Calculated properties

Calculations on a film with its surfaces parallel to the (010) planes of CaAgGe2 (film thickness ~8 Å, plane indexed on the ordered lattice, Cu replacing the outermost Ag atoms) with DFT (PBEsol) yield a mean distance to the nearest neighbour of 2.607 Å, a height between the outermost atoms of 6.595 Å and a distance from a replaced site to the nearest atom of the rest of the film of 2.418 Å.
With r2SCAN meta-GGA, we obtain for CaMgCu(10-10) (space group P-62m) (6.5-Å-thick slab) a mean distance to the nearest neighbour of 2.824 Å, a distance between the film's outermost nuclei of 5.218 Å and a shortest distance between two atoms of 2.710 Å.
With r2SCAN meta-GGA, we obtain for beta-nickel diarsenide(1 0 0) (4.7-Å-thick slab) a mean distance to the nearest neighbour of 2.252 Å, a distance between the film's outermost nuclei of 4.139 Å and a shortest distance between two atoms of 2.238 Å.
With r2SCAN meta-GGA, we obtain for the (11-20) surface of LaZrNi2Ge2 (space group P-3m1) (8.3 Å film) a mean distance to the nearest neighbour of 2.526 Å, a distance between the film's outermost nuclei of 6.388 Å and a shortest distance between two atoms of 2.383 Å.
With r2SCAN meta-GGA, we obtain for La2Zr3Zn2(11-20) (space group R3m) (10.2-Å-thick slab) a mean distance to the nearest neighbour of 2.869 Å, a distance between the film's outermost nuclei of 8.761 Å and a shortest distance between two atoms of 2.681 Å.
Calculations on a film with its surfaces parallel to the (11-20) planes of PtAu3 (thickness ≈ 7 Å, indexed as {110} in the underlying cubic cell, Li substituted for the outermost Au) with DFT (PBEsol) yield a mean distance to the nearest neighbour of 2.635 Å, a height between the outermost atoms of 5.397 Å and a distance from a replaced site to the nearest atom of the rest of the film of 2.613 Å.
Calculations on a nanosheet of Al2Te5 (space group C2/m) (3L) with HSE06+D3 yield a mean distance to the nearest neighbour of 2.653 Å, a height between the outermost atoms of 17.97 Å and a mean spacing of the layers of 6.962 Å.
Calculations on a film with its surfaces parallel to the (11-20) planes of BaCu2Al (film thickness ~13 Å, plane indexed on the ordered lattice, La replacing the outermost Ba atoms) with DFT (PBEsol) yield a mean distance to the nearest neighbour of 2.631 Å, a height between the outermost atoms of 10.58 Å and a distance from a replaced site to the nearest atom of the rest of the film of 3.025 Å.
With DFT (PBEsol), we obtain for the (010) surface of Au6Sn3Bi (space group Cmc21) (10.8 Å film) a mean distance to the nearest neighbour of 2.748 Å, a distance between the film's outermost nuclei of 9.217 Å and a shortest distance between two atoms of 2.668 Å.
Calculations on V4Fe5Al(1 1 0) (space group P4/mmm) (8.0-Å-thick slab) with r2SCAN meta-GGA (remark: doubtful) yield a mean distance to the nearest neighbour of 2.459 Å, a distance between the film's outermost nuclei of 6.672 Å and a shortest distance between two atoms of 2.414 Å.
With HSE06 hybrid DFT, we obtain for the (100) surface of CaPbO3 (space group Pnma) (8.9 Å film) a mean distance to the nearest neighbour of 2.126 Å, a distance between the film's outermost nuclei of 7.735 Å and a shortest distance between two atoms of 2.017 Å.
With r2SCAN meta-GGA, we obtain for the (100) surface of Zr2Ti2BiSb (space group I4mm) (4.0 Å film) a mean distance to the nearest neighbour of 2.818 Å, a distance between the film's outermost nuclei of 4.123 Å and a shortest distance between two atoms of 2.732 Å.
Calculations on ordered CdS0.2Te0.8(1 0 0) (space group Imm2) (9.0-Å-thick slab) with HSE06 hybrid DFT yield a mean distance to the nearest neighbour of 2.679 Å, a distance between the film's outermost nuclei of 7.441 Å and a shortest distance between two atoms of 2.483 Å.
Calculations on the (11-20) surface of CePdP (space group P63/mmc) (8.3 Å film) with DFT (PBEsol) yield a mean distance to the nearest neighbour of 2.553 Å, a distance between the film's outermost nuclei of 6.287 Å and a shortest distance between two atoms of 2.352 Å.
With DFT (PBEsol), we obtain for BiTeS(0 1 0) (space group C2/m) (6.4-Å-thick slab) a mean distance to the nearest neighbour of 2.647 Å, a distance between the film's outermost nuclei of 4.576 Å and a shortest distance between two atoms of 2.464 Å.
Calculations on Fe4PtPd2Ni3(1 1 0) (space group P4mm) (7.4-Å-thick slab) with r2SCAN meta-GGA yield a mean distance to the nearest neighbour of 2.464 Å, a distance between the film's outermost nuclei of 5.903 Å and a shortest distance between two atoms of 2.373 Å.
Calculations on NaBaAgSnSe4(1 0 0) (space group I-4) (14.8-Å-thick slab) with HSE06 hybrid DFT yield a mean distance to the nearest neighbour of 2.682 Å, a distance between the film's outermost nuclei of 14.36 Å and a shortest distance between two atoms of 2.489 Å.
Calculations on InAl3AsSb3(0 1 0) (space group Cm) (10.8-Å-thick slab) with HSE06 hybrid DFT yield a mean distance to the nearest neighbour of 2.580 Å, a distance between the film's outermost nuclei of 9.618 Å and a shortest distance between two atoms of 2.427 Å.
With HSE06 hybrid DFT, we obtain for barite-type potassium fluoborate(1 0 0) (13.0-Å-thick slab) a mean distance to the nearest neighbour of 1.616 Å, a distance between the film's outermost nuclei of 11.94 Å and a shortest distance between two atoms of 1.384 Å.
With r2SCAN meta-GGA, we obtain for Ag4Al(1 0 1) (space group I4/m) (10.2-Å-thick slab) a mean distance to the nearest neighbour of 2.769 Å, a distance between the film's outermost nuclei of 9.279 Å and a shortest distance between two atoms of 2.738 Å.
Calculations on the (110) surface of Ag9Cu (space group P4/m) (4.5 Å film) with r2SCAN meta-GGA yield a mean distance to the nearest neighbour of 2.733 Å, a distance between the film's outermost nuclei of 3.475 Å and a shortest distance between two atoms of 2.656 Å.
With r2SCAN meta-GGA, we obtain for the (110) surface of Nb4W3Mo4 (space group C2/m) (4.4 Å film) a mean distance to the nearest neighbour of 2.558 Å, a distance between the film's outermost nuclei of 3.536 Å and a shortest distance between two atoms of 2.496 Å.
Calculations on BaIrGaO6(11-20) (space group P312) (5.2-Å-thick slab) with r2SCAN meta-GGA yield a mean distance to the nearest neighbour of 1.874 Å, a distance between the film's outermost nuclei of 6.325 Å and a shortest distance between two atoms of 1.680 Å.
With r2SCAN meta-GGA, we obtain for Zr3MoRu2Si3(0 1 0) (space group Amm2) (11.8-Å-thick slab) a mean distance to the nearest neighbour of 2.563 Å, a distance between the film's outermost nuclei of 10.47 Å and a shortest distance between two atoms of 2.386 Å.